| compound | system | theory | remark | result |
|---|---|---|---|---|
| Ir(acac)(CO)2* → Ir(acac)(CO)* + CO* (acac = acetylacetonate) on Ir(211) with a preadsorbed NH layer of 7.7 per nm² | 1.82 nm² cell, acac: acetylacetonate | rev-vdW-DF2 | this method missed its lab check on clean surfaces' barriers; it may split as it lands; the barrier may be far too high, as the path may not begin at the reactant's lowest pose; the surface itself rearranges; the layer rearranges into a higher form than its reference, and a lower one may exist | activation barrier relative to the adsorbed reactant 0.69 eV |
| AlI3* dissociation to AlI2* and I* on the Al/Ni-terminated NiAl(110) surface at a preadsorbed PF3 coverage of 3.2 nm⁻² | cell cross-section 0.94 nm^2 | optB88-vdW//rev-vdW-DF2 | the same calculation in rev-vdW-DF2 missed its lab check on clean surfaces' barriers; it may split as it lands; the saddle has no imaginary mode on a rigid slab; the layer rearranges into a higher form than its reference, and a lower one may exist; an earlier saddle may be higher | activation barrier relative to the adsorbed reactant 0.05 eV |
| reaction N2H4* → 2 NH2* on Ru(10-15) precovered with 0.6 cymene per nm² | 1.69 nm² cell, cymene: p-cymene | r2SCAN+rVV10//rev-vdW-DF2 | the same calculation in rev-vdW-DF2 missed its lab check on clean surfaces' barriers; the search may have missed a lower arrangement of the layer | activation barrier relative to the adsorbed reactant 0.57 eV; reverse reaction barrier with respect to separately adsorbed products 3.24 eV |
| Hf(NH)F* → Hf(NH)* + F* on Hf/N-terminated HfN(100) | - | r2SCAN+rVV10//rev-vdW-DF2 | the same calculation in rev-vdW-DF2 missed its lab check | activation barrier relative to the adsorbed reactant 1.53 eV |
| N(CH3)2(a) → CH3NCH2(a) + H(a) on Si-terminated Mo3Si(110) predosed to a coverage of 14.8 N atoms/nm² | cell cross-section 1.35 nm^2 | RPBE//rev-vdW-DF2 | the surface itself rearranges; the layer rearranges into a lower form than its reference; the layer has a lower arrangement that the search missed; counts from the reactant's rearranged layer; may include a further rebuilding of the surface | activation barrier relative to the adsorbed reactant 1.30 eV |
| acetylacetonate transfer from adsorbed Al(N(CH3)2)(acac) to the Al/Ru-terminated RuAl(110) surface leaving adsorbed Al(N(CH3)2) | acac: acetylacetonate | optB88-vdW//rev-vdW-DF2 | the same calculation in rev-vdW-DF2 missed its lab check; DFT didn't follow the whole path | activation barrier relative to the adsorbed reactant 1.18 eV |
| SiH4(ads) → SiH3(ads) + H(ads) on WSi2(112) (tetragonal, Si termination, W precoverage 18.5 nm⁻²) | cell cross-section 1.24 nm^2 | optB88-vdW//rev-vdW-DF2 | the same calculation in rev-vdW-DF2 missed its lab check on clean surfaces' barriers; an adsorbed state may be short-lived; it may split as it lands; the surface itself rearranges; the layer rearranges into a higher form than its reference, and a lower one may exist; the layer is metastable; only an estimate, as no saddle converged | activation barrier relative to the adsorbed reactant 0.41 eV |
| reaction Ni(CH2CHCH2)(Cp)* → Ni(Cp)* + CH2CHCH2* on Ni/Si-terminated NiSi(111) precovered with 5.2 Cl per nm² | cell cross-section 1.16 nm^2 | rev-vdW-DF2 | this method missed its lab check on clean surfaces' barriers; the layer rearranges into a higher form than its reference, and a lower one may exist; the search may have missed a lower arrangement of the layer | activation barrier relative to the adsorbed reactant 0.91 eV; transition-state level on the energy profile, with the gas-phase reactant as zero 0.23 eV |
| the reaction Rh(hfac)(CO)2* → Rh(hfac)(CO)* + CO* on Rh(211) precovered with 5.6 CH3 per nm² | 1.78 nm² cell, hfac: hexafluoroacetylacetonate | rev-vdW-DF2 | this method missed its lab check on clean surfaces' barriers | activation barrier relative to the adsorbed reactant 0.36 eV; transition-state level on the energy profile, with the gas-phase reactant as zero -1.51 eV; coverage-induced shift of the transition-state energy from its clean-surface value, both relative to the gas phase 2.26 eV |
| elementary step N2H4* → NH2NH* + H* on EtCp-covered Mo(110) (2.3 EtCp nm⁻²) | cell cross-section 1.75 nm^2 | optB88-vdW//rev-vdW-DF2 | the same calculation in rev-vdW-DF2 missed its lab check on clean surfaces' barriers | activation barrier relative to the adsorbed reactant 0.52 eV; reverse reaction barrier with respect to separately adsorbed products 1.79 eV |
| dissociation of adsorbed Ti(CH3)Cl3 into adsorbed TiCl3 and CH3 on the Si-terminated (111) surface of C54 TiSi2 carrying 3.7 N(CH3)2 per nm² | cell cross-section 1.36 nm^2 | RPBE//rev-vdW-DF2 | the barrier may be far too high, as the path may not begin at the reactant's lowest pose | activation barrier relative to the adsorbed reactant 1.03 eV |
| reaction TiI4* → TiI3* + I* on Al-terminated γ-TiAl(110) precovered with 8.8 H per nm² | cell cross-section 1.37 nm^2 | r2SCAN+rVV10//rev-vdW-DF2 | the same calculation in rev-vdW-DF2 missed its lab check on clean surfaces' barriers; the energy of spin polarization is rev-vdW-DF2's; the slab's lower magnetic state isn't used; DFT didn't follow the whole path | activation barrier relative to the adsorbed reactant 0.25 eV; transition-state level on the energy profile, with the gas-phase reactant as zero -2.45 eV |
| the reaction TaCl* → Ta* + Cl* on Al-terminated Al3Ta(110) precovered with 8.6 C per nm² | 1.4 nm² cell | rev-vdW-DF2 | this method missed its lab check on clean surfaces' barriers; the surface itself rearranges; the layer has a lower arrangement that the search missed; the saddle has no imaginary mode on a rigid slab; may include a further rebuilding of the surface | activation barrier relative to the adsorbed reactant 0.94 eV |
| SiCl4(a) → SiCl3(a) + Cl(a) on Si-terminated CoSi2(111) predosed to a coverage of 5.4 Co atoms/nm² | cell cross-section 1.12 nm^2 | optB88-vdW//rev-vdW-DF2 | the same calculation in rev-vdW-DF2 missed its lab check on clean surfaces' barriers; the program warned about an electronic state; the saddle is mainly another motion than the bond's breaking | activation barrier relative to the adsorbed reactant 0.27 eV; transition-state level on the energy profile, with the gas-phase reactant as zero -0.79 eV |
| SiH3N(CH3)2(ads) → SiH2N(CH3)2(ads) + H(ads) on Si-terminated IrSi(011), axes b < a < c, at an Cl precoverage of 7.6 nm⁻² | cell cross-section 1.57 nm^2 | r2SCAN+rVV10//rev-vdW-DF2 | the same calculation in rev-vdW-DF2 missed its lab check on clean surfaces' barriers; it may split as it lands; the layer rearranges into a higher form than its reference, and a lower one may exist | activation barrier relative to the adsorbed reactant 0.36 eV |
| the reaction SiH2I2* → SiHI2* + H* on Ru/Si-terminated CsCl-type RuSi(110) precovered with 12.3 O per nm² | 0.97 nm² cell | rev-vdW-DF2 | this method missed its lab check on clean surfaces' barriers; the surface itself rearranges; the layer rearranges into a lower form than its reference; it may split as it lands; the layer has a lower arrangement that the search missed; counts from the reactant's rearranged layer; the search may have missed a lower arrangement of the layer; may include a further rebuilding of the surface | activation barrier relative to the adsorbed reactant 0.94 eV |
| the reaction CH3CH2C* → CH3CHC* + H* on Al/Cu-terminated η2-CuAl(001) (axes b < c < a) | - | RPBE//rev-vdW-DF2 | - | activation barrier relative to the adsorbed reactant 1.20 eV |
| Ti(cyclo[CCHCHCHCH])Cl3* dissociation to TiCl3* + cyclo[CCHCHCHCH]* over the Si/Ti-terminated (0001) facet of Ti5Si3 | - | rev-vdW-DF2 | this method missed its lab check; a bond is so stretched that an adsorbate may be little more than its pieces; the program warned about an electronic state | activation barrier relative to the adsorbed reactant 0.37 eV |
| the reaction CH2CCC* → CHCCC* + H* on Sc/Si-terminated ScSi(010) (axes c < a < b) | - | r2SCAN+rVV10//rev-vdW-DF2 | the same calculation in rev-vdW-DF2 missed its lab check | activation barrier relative to the adsorbed reactant 1.17 eV |
| elementary step TaNBr4* → TaBr4* + N* over the nitrogen-terminated (10-11) facet of ε-phase TaN | - | optB88-vdW//rev-vdW-DF2 | the same calculation in rev-vdW-DF2 missed its lab check; a lower path, on which other bonds change too, may exist | activation barrier relative to the adsorbed reactant 2.41 eV |
| the reaction SiIN(CH3)2* → N(CH3)2* + SiI* on Mo/Si-terminated tetragonal MoSi2(110) | - | RPBE//rev-vdW-DF2 | an adsorbate has partly split | activation barrier relative to the adsorbed reactant 0.95 eV |
| reaction AlH3(N(CH3)3)* → AlH2(N(CH3)3)* + H* on Al/Co-terminated CoAl(110) precovered with 6.6 Cl per nm² | cell cross-section 0.91 nm^2 | optB88-vdW//rev-vdW-DF2 | the same calculation in rev-vdW-DF2 missed its lab check on clean surfaces' barriers; the layer rearranges into a higher form than its reference, and a lower one may exist | activation barrier relative to the adsorbed reactant 0.19 eV; transition-state level on the energy profile, with the gas-phase reactant as zero -2.54 eV; coverage-induced shift of the transition-state energy from its clean-surface value, both relative to the gas phase 0.69 eV |
| the reaction SiHCl3* → SiHCl2* + Cl* on Si-terminated TaSi2(10-12) precovered with 6.5 I per nm² | 1.53 nm² cell | rev-vdW-DF2 | this method missed its lab check on clean surfaces' barriers; the surface itself rearranges; an adsorbed state may be short-lived; the layer rearranges into a higher form than its reference, and a lower one may exist; the search may have missed a lower arrangement of the layer | activation barrier relative to the adsorbed reactant 2.78 eV |
| the reaction NO* → N* + O* on Al/Cu-terminated θ-CuAl2(101) | - | optB88-vdW//rev-vdW-DF2 | the same calculation in rev-vdW-DF2 missed its lab check | activation barrier relative to the adsorbed reactant 0.03 eV |